First-principles data

HSE06-D3(BJ)//r2SCAN+rVV10 run on (101) face of α-cristobalite (SiO2) bearing 4.9 NH2 groups per square nanometer, reaction N-H* + HfCp(NMe2)3 → N-Hf(NMe2)3* + CpH (HfCp(NMe2)3 = (cyclopentadienyl)tris(dimethylamido)hafnium), 1.63 nm² cell (remark: r2SCAN+rVV10 missed its lab check on barriers; a higher saddle may lie on the way; a lower path may exist; the slab has a lower form; the surface is metastable, as it has a lower form) finished: activation barrier (from the adsorbed state) = 1.74 eV, transition-state energy (relative to the separated reactants) = 0.79 eV
HSE06-D3(BJ)//r2SCAN+rVV10 run on non-crystalline HfO2 with 6.7 surface OH groups per square nanometer, reaction Hf(OiPr)4 → Hf(OiPr)3* + OiPr* (Hf(OiPr)4 = tetraisopropoxohafnium), 2.39 nm² cell (remark: r2SCAN+rVV10 missed its lab check on barriers; one patch of a glass that a learned potential made; other bonds change too; the saddle may be that of another motion) finished: activation barrier (from the adsorbed state) = 1.56 eV, transition-state energy (relative to the separated reactants) = -1.94 eV
optB88-vdW//r2SCAN+rVV10 run on NH/TiN(111) (1 ML, adsorbed at the next-layer N sites), reaction N-H* + Hf(OtBu)4 → N-Hf(OtBu)3* + tBuOH (Hf(OtBu)4 = tetrakis(tert-butoxo)hafnium), 1.47 nm² cell (remark: r2SCAN+rVV10 missed its lab check on barriers; the saddle covers only part of the step) finished: activation barrier (from the adsorbed state) = 0.83 eV, transition-state energy (relative to the separated reactants) = -0.45 eV